Computed values

* TiC [Fm-3m], dissolved Na, rich limits set by the pure elements or spontaneous vacancies, ignoring other compounds: r²SCAN (remark: this method missed its lab check; this route is in doubt) Q (V_Ti mechanism, equilibrium, Ti-rich, from the most stable site) 7.54 eV, C-rich equilibrium activation enthalpy of diffusion via V_Ti, with its most stable site as the zero of energy 6.74 eV
* TiSi [Pnma], dissolved Os, rich limits set by the pure elements or spontaneous vacancies, ignoring other compounds: r²SCAN (remark: this method missed its lab check) Q (V_Ti mechanism, equilibrium, Ti-rich, from the most stable site) 8.23 eV, Si-rich equilibrium activation enthalpy of diffusion via V_Ti, with its most stable site as the zero of energy 4.57 eV